Computed values

According to MEAM (force field), NiFe in Pmmm has an energy relative to the Pmmn order of -34.31 meV/atom.